transition-state theory on ωB97M-V//r²SCAN+rVV10 predicts that the reaction N-H* + Hf(MeCp)2Me(OMe) → N-Hf(MeCp)2Me* + MeOH (Hf(MeCp)2Me(OMe) = methoxo(methyl)bis(methylcyclopentadienyl)hafnium) at a full inhibitor layer of butanal (bound by butanal → C4H8O*; 0.9 per nm²) on a-Si$_{3}$N$_{4}$ with an areal density of 4.3 per nm² for NH$_{2}$ and 4.3 per nm² for NH (1.16 nm² surface unit cell, gas-phase pressure of 10 Pa) (remark: not checked against measurements; its edge-sharing tetrahedra may be unusually reactive; one patch of a glass that a learned potential made; the slab has a lower form; with estimated vibrations) has a log10(k/s⁻¹) from the adsorbed state at 250 °C of -0.5. r²SCAN+rVV10 gives one NO molecule in SiO$_{2}$ in the amorphous state (solute at rest in its lowest-energy site in one amorphous cell, centred 3.02 Å from the nearest atom of the solute-free host, minimum solute–host separation r(N–O) = 2.86 Å) (remark: a learned potential made the glass; the search can miss sites where the gas takes an electron or reacts) a net molecular charge (Bader) of -0.02 e, a fraction of the gas-phase spin moment remaining localized on the molecule of 0.97, a molecular bond distance d$_{mol}$ of 1.167 Å, a max. glass-atom displacement of 0.04 Å and a glass-network distortion energy ΔE$_{dist}$ of 0.01 eV. r²SCAN+rVV10//rev-vdW-DF2 gives the dissociation step *CNH$_{2}$ → *NH$_{2}$ + *C on the (111) facet of Ir (remark: the same calculation in rev-vdW-DF2 missed its lab check) a barrier height from the adsorbed reactant to the transition state of 1.77 eV. TASK gives an O vacancy with added H near the interface of SiO2 on the polar faces of GaN (0.7 Å into the amorphous SiO2 from interface 1, the Ga face, (0001), of GaN against SiO2) (remark: one site in one model; a metastable level in HSE06; includes a wider rearrangement of the stack; the same calculation in HSE06 missed its lab check) a defect transition level (0/-1) above E$_{V}$ of GaN of 1.98 eV. RPBE//rev-vdW-DF2 predicts that cyclo[C(C(CH2)(CH3))CHCHC(CH3)CHCH] adsorbed on Ru(10-15) (remark: the same calculation in rev-vdW-DF2 missed its lab check on binding energies) has a G$_{ads}$ (harmonic), 10 Pa, 200 °C of -0.18 eV, a G$_{ads}$ (harmonic), 10 Pa, 300 °C of 0.14 eV and a G$_{ads}$ (harmonic), 10 Pa, 400 °C of 0.45 eV. HSE06 on r²SCAN geometries gives an In atom (neighbours O at 2.10, 2.13, 2.16, 2.26, 2.27 and 2.29 Å; nearest metal In at 3.13 Å; 4.31 Å from the defect) at an O vacancy (charge +1; the missing O was bonded to 1 In and 2 Ga; nearest metals Ga at 1.7 Å, In at 2.1 Å, Ga at 2.1 Å, Ga at 3.2 Å and In at 3.2 Å) in amorphous In-Ga-O with In:Ga = 3:1 (remark: a learned potential made the glass; this form is never the stable one in HSE06) a spin-up minus spin-down s-electron count in the atomic PAW sphere of 0.003 electrons, a n$_{p}$↑ − n$_{p}$↓ within the atomic PAW sphere of 0.002 electrons and a d spin density integrated over the atom's PAW sphere of 0.001 electrons. HSE06 (partly with r²SCAN force constants) + T-matrix and Boltzmann transport gives N substituting for O in ZnInGaO$_{4}$ (R3m) (1 × 10²⁰ cm⁻³ defects of charge -1 on oxygen sites surrounded by 3 Ga and 1 Zn, ordered structural model, phonon scattering by carriers ignored) (remark: the same calculation in r2SCAN missed its lab check on dopants that give free carriers; the real, disordered material conducts heat much less well) an average inverse relaxation time for phonon-defect scattering at 0.5 THz (mass term only) of 4.3e-06 ns⁻¹, an average inverse relaxation time for phonon-defect scattering at 1 THz (mass term only) of 6.5e-05 ns⁻¹, an average inverse relaxation time for phonon-defect scattering at 1.5 THz (mass term only) of 0.00032 ns⁻¹, an average inverse relaxation time for phonon-defect scattering at 2 THz (mass term only) of 0.00086 ns⁻¹, an average inverse relaxation time for phonon-defect scattering at 3 THz (mass term only) of 0.0046 ns⁻¹ and an average inverse relaxation time for phonon-defect scattering at 4 THz (mass term only) of 0.0095 ns⁻¹. HISS gives an O vacancy decorated with NH near the interface of amorphous HfO$_{2}$ on amorphous In$_{2}$O$_{3}$ (z = 0.0 Å into amorphous HfO$_{2}$, with z = 0 at interface 1) (remark: one site in one model; a metastable level in HSE06; the glass itself may hold the carrier; the passivant doesn't stay bonded at the defect; includes a wider rearrangement of the stack; its depth differs with its charge; the same calculation in HSE06 missed its lab check) a defect level (+3/+2) above E$_{V}$ of a-In$_{2}$O$_{3}$ of 2.73 eV. optB88-vdW//rev-vdW-DF2 predicts that the surface reaction CH$_{3}$NCN_ads → CH$_{3}$N_ads + CN_ads on CoSi$_{2}$(111), Si termination (remark: not checked against measurements) has a reaction energy relative to isolated adsorbed species, without coadsorbate interactions of 0.40 eV. a collision-limit estimate on ωB97M-V//PBE0-D3(BJ) predicts that the gas-phase reaction In(nacnac) → In + nacnac (nacnac: N,N'-dimethyl-2,4-pentanediiminato) (remark: not checked against measurements; spin-orbit coupling is treated only roughly) has a log₁₀ of the upper-bound high-pressure-limit rate coefficient in s⁻¹ at 200 °C of -17.8, a log₁₀ of the upper-bound high-pressure-limit rate coefficient in s⁻¹ at 300 °C of -11.6 and a log₁₀ of the upper-bound high-pressure-limit rate coefficient in s⁻¹ at 400 °C of -7.3. r²SCAN+rVV10//rev-vdW-DF2 gives the surface reaction Nb(CO)$_{3}$_ads → Nb(CO)$_{2}$_ads + CO_ads on NbSi$_{2}$(10$\bar{1}$2), Si termination (remark: this method puts whole depositions too far uphill) a reaction energy relative to isolated adsorbed species, without coadsorbate interactions of -0.03 eV. rev-vdW-DF2 predicts that Bi on Se's site in free-standing monolayer InSe (remark: a lower bound, as the guest's own compounds aren't counted; not checked against measurements) has an E^f[D^0] at the In-rich limit, with solid Bi as the Bi reservoir of 1.31 eV and an E^f[D^0] at the Se-rich limit, with solid Bi as the Bi reservoir of 2.20 eV. r²SCAN + transition-state theory with a kT/h prefactor predicts that an interfacial Ge dangling bond (Si₂Ge back-bonds) at SiO$_{2}$ on unstrained Si$_{0.75}$Ge$_{0.25}$(001) (1.4 Å into the Si0.75Ge0.25 from interface 1, total charge 0, reaction: Ge• + H2 → Ge-H + H) (remark: one path at one site in one model; the released atom ends up bonded, not free; the same calculation in HSE06 missed its lab check) has a common logarithm of the zero-point-corrected back-reaction rate in s⁻¹ at 125 °C of 4.0 and a common logarithm of the zero-point-corrected back-reaction rate in s⁻¹ at 400 °C of 7.9. rev-vdW-DF2 on r²SCAN+rVV10 geometries gives single Sc atom on unsupported 1H-phase MoSe$_{2}$ monolayer with a pore left by removing one Mo and its full shell of six Se (remark: the same calculation in r2SCAN+rVV10 missed its lab check; may not be converged; includes a lasting relaxation of the sheet; the empty opening is metastable) an energy of the transition state for crossing the sheet, with the free atom as zero of -6.70 eV and an energy relative to an adatom on the pristine sheet at the transition state for passing through of -4.82 eV. LDA on r²SCAN+rVV10 geometries gives V_O point defect at the 180° DW on (110) in o-Hf$_{0.5}$Zr$_{0.5}$O$_{2}$ (Pca2_1) (with the tetragonal pattern reversed and the polar layers in register, cations ordered in planes that alternate along c, charge 0, defect at (0.25, 0.75, 0.25) of the non-polar parent's cell, 3-fold O site, one defect per 74 Å² of wall) (remark: not checked against measurements) a binding energy of the defect to the domain wall, positive for attraction of 0.293 eV and a magnitude of ΔE between the domains on either side of the wall of 0.000 eV. ωB97M-V/C-PCM//B3LYP-D4 with no outer waters and a literature proton hydration energy predicts that the aqueous half-reaction [Fe(NH2OH)(H2O)5]³⁺ + e⁻ ⇌ [Fe(NH2OH)(H2O)5]²⁺ (ligand, in any protonation state: hydroxylamine) (remark: the same calculation in ωB97M-V/SMD missed its lab check) has a standard reduction potential on the SHE scale of 2.00 V. r²SCAN+rVV10 predicts that Ruddlesden-Popper Ba2HfO4 ((001) film at -2% biaxial strain, space group I4/mmm, the ideal Ruddlesden-Popper cell's axes a ≤ b) (remark: not checked against measurements) has a cell length a of 4.069 Å, a b of 4.069 Å, a lattice constant c of 13.622 Å, a V$_{cell}$/Z of 112.77 Å3 and a mean metal–anion–metal bridging angle between octahedra of 180.0 °. ωB97M-V//ωB97X-D3(BJ) predicts that gaseous SnMe(OMe)3 (name: trimethoxo(methyl)tin) has an O(2p) character of the hole left by vertical ionisation of 78 %, a H(1s) character of the hole left by vertical ionisation of 14 %, a C(2p) character of the hole left by vertical ionisation of 7 % and a root-mean-square radius of the orbital emptied on vertical ionisation of 1.8 Å. transition-state theory on optB88-vdW//r²SCAN+rVV10 gives the reaction HfCl4 → HfCl3* + Cl* on bare Pt(111) (1.07 nm² cell, gas at 10 Pa) (remark: r2SCAN+rVV10 missed its lab check on sticking probabilities; its electronic state is in doubt) an Arrhenius E$_{a}$ of the reaction from the adsorbed state at 250 °C of 0.29 eV, a log10(k/s⁻¹) from the adsorbed state at 250 °C of 10.2, a log10 of the rate constant of the reverse reaction in s⁻¹ at 250 °C of 9.8 and a log10 of the forward rate per site in s⁻¹ at 250 °C, ignoring the reverse reaction of 4.1. LAK on r²SCAN geometries predicts that a Zn atom (bonded to 4 O; 3.61 Å from the defect) at interstitial H (charge -1; as H on metal; nearest metals Ga at 1.6 Å, Zn at 2.1 Å, Ga at 2.7 Å, Ga at 3.1 Å and Ga at 3.2 Å) in amorphous In-Ga-Zn oxide (In:Ga:Zn = 1:2:1) (remark: such values missed their lab check; a learned potential made the glass; usually not the lowest form at this charge; includes a lasting rearrangement of the glass) has a ⁶⁷Zn quadrupolar coupling constant C_Q of 36.3 MHz. HSE06 gives Ru substituting for Al in sapphire (Al$_{2}$O$_{3}$) (overall spin moment 3 μB when the defect charge is +2, 2 μB when it is +1) a mass-weighted atomic displacement between the relaxed +2 and +1 charge states of 0.93 amu^½ Å and a maximum atomic displacement between charge states +2 and +1 of 0.08 Å. r²SCAN ΔSCF on r²SCAN+rVV10 geometries predicts that an N atom (bonded to 3 H, and to Hf of the surface) of intact adsorbed NH3 on amorphous HfO2 with 6.7 OH per nm² (coverage 0.84 per nm²) (remark: not checked against measurements; one small patch, and a learned potential made the glass) has a N 1s binding energy shift relative to N bonded to 3 H in gas-phase NH$_{3}$ of -0.34 eV, a N 1s BE shift, initial-state part (reference: N bonded to 3 H in gas-phase NH$_{3}$) of 1.45 eV and a N 1s BE shift due to final-state effects, referenced to N with 3 bonded H neighbors in NH$_{3}$ vapor of -1.79 eV. rev-vdW-DF2 gives *CH$_{3}$CH(CH)OH → *CH$_{3}$C(CH)OH + *H over Rh(111) a C-H separation at the saddle point for the dissociating bond of 1.57 Å, a rigid-slab imaginary frequency at the first-order saddle point, given as a positive number of 754 cm^-1, a total net Bader charge of the adsorbed species in the TS geometry of -0.10 e and a ZPE correction to the forward barrier of -0.17 eV. scalar-relativistic Hartree-Fock predicts that the strontium–yttrium neutral-atom pair in isolation (lowest electronic state found, relative to the separated-atom limit) (remark: not checked against measurements) has a potential energy of interaction with the atoms 0.3 Å apart of 9332.2 eV, a potential energy of interaction with the atoms 0.35 Å apart of 6223.6 eV, a potential energy of interaction with the atoms 0.4 Å apart of 4357.2 eV, a potential energy of interaction with the atoms 0.45 Å apart of 3194.1 eV, a potential energy of interaction with the atoms 0.5 Å apart of 2301.6 eV and a potential energy of interaction with the atoms 0.6 Å apart of 1248.5 eV. PBEsol on r²SCAN geometries predicts that an extra indium atom in amorphous SiO$_{2}$ with an OH content of one group per six Si atoms (charge state q = 0, lowest-energy site per supercell, averaged over supercells) (remark: not checked against measurements; the glass is a bond-switching model) has an incorporation energy with respect to bulk In of 2.35 eV and a solution energy with a gas-phase In atom as reference of -0.38 eV. r²SCAN gives As substituting for Ta in ferroelectric LiTaO$_{3}$ (remark: this charge state isn't settled) a Bader charge of the As atom in charge state +2 of 2.96 e. PBE0-D3(BJ)//ωB97X-D3(BJ) gives the gas-phase dissociative ionization e⁻ + MoO2Cl(OH) → MoOCl(OH) + O⁺ + 2 e⁻ (remark: not checked against measurements) a thermochemical threshold at 0 K of 19.91 eV. scalar-relativistic LDA predicts that the manganese–gold neutral-atom pair in isolation (lowest electronic state found, relative to the separated-atom limit) (remark: not checked against measurements) has a potential energy of interaction with the atoms 0.7 Å apart of 737.2 eV, a potential energy of interaction with the atoms 0.8 Å apart of 422.4 eV, a potential energy of interaction with the atoms 0.9 Å apart of 251.3 eV, a potential energy of interaction with the atoms 1 Å apart of 153.5 eV, a potential energy of interaction with the atoms 1.1 Å apart of 95.47 eV and a potential energy of interaction with the atoms 1.2 Å apart of 60.40 eV. transition-state theory on rev-vdW-DF2//r²SCAN+rVV10 predicts that MoCl5 adsorbed on a full inhibitor layer of diethyl sulfide (bound by Et2S → C2H5S* + C2H5*; 2.6 per nm²), less one molecule per cell, on bare molybdenum(110) (1.54 nm² surface unit cell, gas-phase pressure of 10 Pa) (remark: not checked against measurements; the reference layer relaxed to a lower form; with estimated vibrations) has a log10(θ) at adsorption-desorption equilibrium for the intact molecule, 400 °C, reactions ignored of 0.0. LAK on r²SCAN geometries predicts that an O atom (bonded to 2 In, 1 Ga and 1 Zn at 2.05 to 2.26 Å) in amorphous In-Ga-Zn oxide (In:Ga:Zn = 3:2:1) (defect-free, quenched sample 1) (remark: such values missed their lab check; a learned potential made the glass) has a ¹⁷O quadrupolar coupling constant C_Q of -2.52 MHz. harmonic transition-state theory on RPBE//rev-vdW-DF2 gives the reaction between surface-bound Ta(NH$_{2}$)F$_{5}$ and one hydrogen adatom to give Ta(NH$_{2}$)F$_{4}$ and HF, both adsorbed, on the N-terminated (10$\bar{1}$1) face of epsilon-phase TaN (remark: a bond is so stretched that an adsorbate may be little more than its pieces; freeing the products takes more than this barrier; the barrier may be far too high, as the path may not begin at the reactant's lowest pose; the path may not begin at the reactant's pose; only an estimate, as no saddle converged; a reactant or product has no intact minimum) a log10 of the forward rate constant in s⁻¹ at 200 °C, per site at unit coverages of 0.0, a log10 of the forward rate constant in s⁻¹ at 300 °C, per site at unit coverages of 2.2 and a log10 of the forward rate constant in s⁻¹ at 400 °C, per site at unit coverages of 3.8. r²SCAN+rVV10 predicts that polar orthorhombic (Pca21) Hf0.5Zr0.5O2 with Sn on 6.25% of the cation sites and uncompensated vacancies on 3.12% of the O sites (stress-free, one quasi-random Hf15Zr15Sn2O62 cell) has an effective coordination of Sn atoms of 4.8, an average first-shell bond length of Sn of 2.269 Å, an effective coordination of Hf atoms of 6.6, an average first-shell bond length of Hf of 2.125 Å, an effective coordination of Zr atoms of 6.6 and an average first-shell bond length of Zr of 2.139 Å.